Computed values

Crystal  Space group  Case  Functional  Remark  γ_surf [J/m²]
Ni-Cu compound NiCu2  No. 225  (111) facet, 6.3 Å film  PBE  -  0.8
ordered AlP0.4As0.6(100) slab  No. 119  4.0 Å film  WC  doubtful: it includes the strain energy of another functional's geometry  0.8